First-principles data

We ran DFT-PBEsol on La2Co4Ge3As in Amm2, no. 38 and found that its electronic density of states near the Fermi level (within about 0.2 eV) is 0.809 states/eV per atom, its spin polarization near E_F is 29.98 % and its highest spin magnetic moment among all atomic sites is 0.525 μB.
We ran optB88-vdW on Ni3In2Bi in P-6m2, no. 187 (remark: doubtful) and found that its electronic density of states near the Fermi level (within about 0.2 eV) is 0.491 states/eV per atom.
We ran LDA (VWN) on GaMg2Ge in R3m, no. 160 and found that its electronic density of states near the Fermi level (within about 0.2 eV) is 0.405 states/eV per atom and its average Fermi velocity is 7.894 10⁵ m/s.
When Ta2Pd in P4/nmm (at 2 GPa) is calculated with vdW-DF-cx, the electronic density of states near the Fermi level (within about 0.2 eV) is 0.784 states/eV per atom.
When Pd3WS3Se2 in Cm, no. 8 is calculated with r2SCAN+D3(BJ)+SOC (remark: doubtful: the average over energy may be far from the value at the Fermi level itself, and can even change the other way), the electronic density of states near the Fermi level (within about 0.2 eV) is 0.418 states/eV per atom.
We ran DFT (r2SCAN) on MgYAuGa in F-43m, no. 216 (+2% uniaxial deformation along [110], cell otherwise fixed) (remark: doubtful) and found that its electronic density of states near the Fermi level (within about 0.2 eV) is 0.323 states/eV per atom.
When Sb2Al3P5 in I-4m2 (at 3 GPa) is calculated with OFR2, the electronic density of states near the Fermi level (within about 0.2 eV) is 0.144 states/eV per atom.
When CuTe2S in Cm, no. 8 (using the AgTe2S cell parameters) is calculated with DFT (r2SCAN), the electronic density of states near the Fermi level (within about 0.2 eV) is 0.358 states/eV per atom, the average Fermi velocity is 4.955 10⁵ m/s, the ħω_p (directional average) is 3.253 eV and the directionally averaged resistivity–mean free path product is 28.15 10⁻¹⁶ Ω m².
We ran DFT-PBEsol on BaZn2SiSn in I4mm, no. 107 (using the BaZn2AlSn cell parameters) and found that its electronic density of states near the Fermi level (within about 0.2 eV) is 0.267 states/eV per atom, its ħω_p (directional average) is 3.526 eV, its bare in-plane plasma frequency ω_p,ab is 3.909 eV, its c-axis Drude plasma frequency is 2.595 eV, its directionally averaged resistivity–mean free path product is 30.46 10⁻¹⁶ Ω m² and its basal-plane resistivity scaling figure of merit (ρ_0λ) is 25.61 10⁻¹⁶ Ω m².
We ran DFT-PBEsol on Sr4MgAg in P4/mmm, no. 123 and found that its electronic density of states near the Fermi level (within about 0.2 eV) is 1.013 states/eV per atom, its modulus of rigidity (Hill average) is 11.95 GPa, its aggregate Young's modulus Y (VRH) is 29.68 GPa, its second-order elastic constant C11 is 39.51 GPa, its second-order elastic constant C12 is 6.89 GPa and its second-order elastic constant C13 is 12.70 GPa.
We ran DFT (r2SCAN) on CaRu2GeAs in I4mm, no. 107 ((100) plane strained biaxially by +1%) and found that its electronic density of states near the Fermi level (within about 0.2 eV) is 0.514 states/eV per atom, its E_strained − E_unstrained is 2.175 meV/atom and its mean in-plane normal stress in the tension-positive convention is 1.893 GPa.
When TaGe2 in P6222 is calculated with vdW-DF-C09, the electronic density of states near the Fermi level (within about 0.2 eV) is 0.366 states/eV per atom.
We ran DFT-PBEsol on MgZrAuZn in F-43m, no. 216 and found that its electronic density of states near the Fermi level (within about 0.2 eV) is 0.414 states/eV per atom and its average Fermi velocity is 5.624 10⁵ m/s.
When FeAgO4 in I-4, no. 82 is calculated with OFR2, the electronic density of states near the Fermi level (within about 0.2 eV) is 0.480 states/eV per atom, the spin polarization near E_F is 78.91 % and the highest spin magnetic moment among all atomic sites is 0.788 μB.
We ran HSE03 on HfMoGe4 in C2/m, no. 12 (using the NbMoGe4 cell parameters) and found that its electronic density of states near the Fermi level (within about 0.2 eV) is 0.265 states/eV per atom.
We ran hybrid DFT (HSE06) on Zr4CN3 in Cmmm, no. 65 and found that its electronic density of states near the Fermi level (within about 0.2 eV) is 0.241 states/eV per atom.
When Nb4AsP3 in C2, no. 5 ((001) plane strained biaxially by -1.5%) is calculated with DFT-PBEsol, the electronic density of states near the Fermi level (within about 0.2 eV) is 0.106 states/eV per atom, the E_strained − E_unstrained is 10.48 meV/atom and the mean in-plane normal stress in the tension-positive convention is -7.282 GPa.
When YAsTe in P4/nmm, no. 129 (at 1.5 GPa) is calculated with DFT (LDA), the electronic density of states near the Fermi level (within about 0.2 eV) is 0.348 states/eV per atom.
We ran hybrid DFT (HSE06) on Zr6NiGa2 in P-62m (remark: doubtful: the k-mesh, or the interpolation on it, may be too coarse) and found that its electronic density of states near the Fermi level (within about 0.2 eV) is 0.895 states/eV per atom.
We ran DFT-PBEsol on LaEr2In3 in P4/mmm, no. 123 and found that its electronic density of states near the Fermi level (within about 0.2 eV) is 2.897 states/eV per atom, its spin polarization near E_F is -77.30 % and its highest spin magnetic moment among all atomic sites is 2.457 μB.
When InGeTe2 in R-3m, no. 166 (-0.5% [1-100] uniaxial strain) is calculated with LDA (VWN), the electronic density of states near the Fermi level (within about 0.2 eV) is 0.437 states/eV per atom and the average Fermi velocity is 7.188 10⁵ m/s.
We ran HISS on CaCuGe in P-6m2, no. 187 (using the SrCuGe cell parameters) and found that its electronic density of states near the Fermi level (within about 0.2 eV) is 0.416 states/eV per atom and its average Fermi velocity is 7.183 10⁵ m/s.
We ran WC on Sc2Ti4C3 in C2/m (on the lattice of Zr4Sc2C3) and found that its electronic density of states near the Fermi level (within about 0.2 eV) is 0.854 states/eV per atom.
We ran optB86b-vdW on HfPt in P21/m and found that its electronic density of states near the Fermi level (within about 0.2 eV) is 0.464 states/eV per atom and its average Fermi velocity is 4.148 10⁵ m/s.
We ran hybrid DFT (HSE06) on NbP4 in C2/c, no. 15 and found that its electronic density of states near the Fermi level (within about 0.2 eV) is 0.303 states/eV per atom.
When YZrIr2Al in I-4m2, no. 119 (+2.4% uniaxial deformation along [001], cell otherwise fixed) is calculated with mBEEF, the electronic density of states near the Fermi level (within about 0.2 eV) is 0.697 states/eV per atom, the E_strained − E_unstrained is 8.198 meV/atom and the σ_uniaxial (tensile > 0) is 5.464 GPa.
We ran HSE12 on TiW2Nb3C3 in R3 and found that its electronic density of states near the Fermi level (within about 0.2 eV) is 0.309 states/eV per atom.
When SrCaGa in P4/nmm, no. 129 is calculated with DFT (r2SCAN), the electronic density of states near the Fermi level (within about 0.2 eV) is 1.003 states/eV per atom.
We ran optB88-vdW on YTaAs in I4/mmm, no. 139 and found that its electronic density of states near the Fermi level (within about 0.2 eV) is 0.655 states/eV per atom.
When LaAu2Zn2 in I4/mmm, no. 139 (+1% [001] uniaxial strain) is calculated with DFT-PBEsol, the electronic density of states near the Fermi level (within about 0.2 eV) is 0.573 states/eV per atom, the E_strained − E_unstrained is 0.090 meV/atom and the σ_uniaxial (tensile > 0) is 0.326 GPa.
When TiCu2Ga in F-43m, no. 216 is calculated with SOGGA11, the electronic density of states near the Fermi level (within about 0.2 eV) is 0.558 states/eV per atom and the average Fermi velocity is 3.514 10⁵ m/s.
When MgZr3N in Pmmm, no. 47 ((100) plane strained biaxially by -2.4%) is calculated with r2SCAN+SOC, the electronic density of states near the Fermi level (within about 0.2 eV) is 0.482 states/eV per atom, the E_strained − E_unstrained is 18.02 meV/atom and the mean in-plane normal stress in the tension-positive convention is -6.544 GPa.